First-principles data

Compound  Case  Method  Remark  Segregation energy E<sub>seg</sub> (zero: solute substituting in bulk NiAl, negative: bound) [eV]
Cu substituting for Ni at the Σ7 (321)[-111] symmetric tilt grain boundary in CsCl-type NiAl  substituting for Ni 0.6 Å from the boundary plane, one solute atom per 0.92 nm²  r2SCAN  not checked against measurements  -0.02